Calculated properties

## orthorhombic Pd4SnTe in Cmcm, 119Sn Mössbauer spectroscopy
DFT (r2SCAN) results
chemical isomer shift of tin relative to SnO2 or CaSnO3: 1.64 mm/s
quadrupole splitting ΔEQ of Sn: -0.47 mm/s
principal EFG component Vzz at the Sn site: 5.68 ×10²¹ V/m²
Sn quadrupolar asymmetry parameter ηQ: 0.10

## NaLiHfCl6 in P-31c
r²SCAN+rVV10 results
distance to the convex hull: 0.0 meV atom⁻¹
cohesive energy of the solid: 4.12 eV atom⁻¹
density: 3.30 g cm⁻³
E_form (SOC): -2.190 eV atom⁻¹

## monoclinic Gd11Y5O24 in C2
DFT (r2SCAN) results
bulk modulus B: 143 GPa

## Cs6OTe2 in Fm-3m
r²SCAN+rVV10 results
enthalpy of formation: -1.30 eV atom⁻¹

## NASICON-type magnesium titanium phosphate
DFT (r2SCAN) results
pressure coefficient of the band gap dE_g/dP: 34.4 meV/GPa
calculated volumetric deformation potential of the energy gap: -3.69 eV
calculated dE_g^dir/d ln V: -3.62 eV
modulus of hydrostatic compression: 107 GPa

## monoclinic LiVCl3 in C2/m
r²SCAN+U results
V quadrupolar coupling magnitude: 0.967 MHz
highest pure quadrupole resonance frequency of vanadium: 0.207 MHz

## monoclinic La4NiGe2 in P21/m
DFT (r2SCAN) results
DOS(EF): 0.47 per eV per atom

## triclinic C8H11N3O6S in P-1
r²SCAN+rVV10 shifted to the HSE06 gap results
direct absorption onset at α = 1 μm⁻¹: 4.21 eV
calculated onset energy in excess of the band gap Eg: 0.00 eV
direct absorption onset at α = 10 μm⁻¹: 4.24 eV
direct absorption coefficient at 589 nm: 0.00 per μm
ideal PCE at 0.5 μm absorber thickness (direct transitions only): 0.0 %

## rhombohedral Sr3Pt7Al2 in R-3m
DFT (r2SCAN) results
bulk modulus B: 126 GPa

## monoclinic KCdVBr6 in C2/c
r²SCAN+U+rVV10 results
hole effective mass at 2° from the a axis: 7.3 m_e
hole mass along the b-axis: 20 m_e
m* of holes at 2° from the normal to (001): 27 m_e

## monoclinic C13H13NO4 in C2
r²SCAN+rVV10 results
average Bader charge of C: 0.15 e
average Bader charge of H: 0.08 e
average Bader charge of O: -0.84 e
average Bader charge of N: 0.43 e

## rhombohedral Ba8P3NBr4 in R-3m
r²SCAN + SOC results
SOC-induced valence-band spin splitting: 0.00 meV
k-linear spin-splitting coefficient of the valence band: 0.00 eV Å
magnitude of the conduction-band spin splitting: 0.00 meV
CB spin-splitting coefficient α: 0.00 eV Å

## triclinic CaMoO3(SeO3) in P-1
DFT (r2SCAN) results
effective electron mass in the b direction: 0.74 m_e
electron effective mass along a direction 8° from [10−1]: 30 m_e

## trigonal Fe2Ga3 in P-3m1
DFT (r2SCAN) results
largest spin magnetic moment in an atom-centered sphere: 2.44 μ_B

## La4GaTe2Se in P2/m
r²SCAN+rVV10 results
unscreened Drude plasma energy: 2.83 eV
lowest unscreened intraband plasma energy over electric-field directions: 2.66 eV
lowest plasmon energy: 10.95 eV
solar absorptance of an opaque sample: 61 %
T_vis of a 10 nm film: 55 %
bandwidth of hyperbolic dispersion: 0.00 eV

## Cs5IBr4 in Immm
r²SCAN+rVV10 shifted to the HSE06 gap results
long-wavelength refractive index: 1.64
ε_inf: 2.69
index of refraction at 589 nm: 1.67
optical birefringence (λ → ∞): 0.001
birefringence at 589 nm: 0.001
Vd: 34

## rhombohedral Tb(HCO2)3 (terbium(III) formate) in R3m
DFT (r2SCAN) results
enthalpy of formation: -1.55 eV atom⁻¹

## cubic CsMn(CN)3 in Fm-3m
DFT (r2SCAN) results
unscreened Drude plasma energy: 1.79 eV
lowest plasmon energy: 1.08 eV
onset of interband transitions: 3.67 eV
optical transparency window width ΔE above the plasmon: 2.59 eV
solar absorptance of an opaque sample: 82 %
T_vis of a 10 nm film: 97 %

## orthorhombic Ca8Mg2Sn in Immm
DFT (r2SCAN) results
CIELAB lightness L*: 79
CIELAB a*: 0.00
b* value: 6
colour coordinate C* (CIELAB): 6

## cubic ZrCoNiGa in F-43m
DFT (r2SCAN) results
atomic volume: 14.1 Å³/atom

## monoclinic Ba6Pd2Cu in C2/m
r²SCAN+rVV10 results
stiffness coefficient c46: 1.4 GPa

## cubic Ni3Sb in Pm-3m
DFT (r2SCAN) results
enthalpy of formation: -0.09 eV atom⁻¹
expt.: Ni3Sb (δ, Pmmn): formation enthalpy -75.3 kJ/mol

## Ba3Pt8Cu in R3m
DFT (r2SCAN) results
DOS(EF): 0.63 per eV per atom

## orthorhombic CaLaNiRh in Amm2
DFT (r2SCAN) results
CIELAB lightness L*: 78
CIELAB a*: 0.00
b* value: -1
colour coordinate C* (CIELAB): 1

## monoclinic ordered TiI1.5Cl1.5 in Pm
r²SCAN+U+rVV10 results
distance to the convex hull: 36 meV atom⁻¹
density: 3.81 g cm⁻³
E_form (SOC): -1.374 eV atom⁻¹

## monoclinic Y6GeTe3S2 in C2/m
r²SCAN+rVV10 results
real part of the dielectric constant at a wavelength of 633 nm: 2.7
imaginary permittivity ε″ at 633 nm: 8.4

## Hf2Rh2Cu2InAl in P-4m2
DFT (r2SCAN) results
CIELAB lightness L*: 66
CIELAB a*: 9
b* value: -13
colour coordinate C* (CIELAB): 16

## monoclinic Hg3H2As2O8 in C2/c
r²SCAN+rVV10 results
number of 4p electrons per arsenic atom in filled states: 1.2
arsenic 4p band centre (filled states only, valence band top at zero): -5.31 eV
number of 2p electrons per oxygen atom in filled states: 5.0
oxygen 2p band centre (filled states only, valence band top at zero): -3.16 eV

## orthorhombic MnInBr3 in Pnma
r²SCAN+U+rVV10 results
net magnetic moment μ: 0.00 μB per atom

## monoclinic Li2CaZrS4 in P2/m
DFT (r2SCAN) results
number of 4d electrons per zirconium atom in filled states: 2.6
number of 3p electrons per sulfur atom in filled states: 5.0
sulfur 3p band centre (filled states only, valence band top at zero): -1.95 eV

## Li2UCl5 in Pmmn
r²SCAN+U results
net magnetic moment μ: 0.00 μB per atom

## Ba3Co4Ge4 in I-43m
DFT (r2SCAN) results
μ_0M_s: 0.094 T
spin polarization P at the Fermi energy: -54 %